Computed values

We ran r2SCAN+rVV10 on a Ti atom (bonded to 4 O) of gaseous tetramethoxotitanium (Ti(OMe)4) (isolated molecular species) and found that its interatomic distance between bonded Ti and O atoms is 1.80 Å.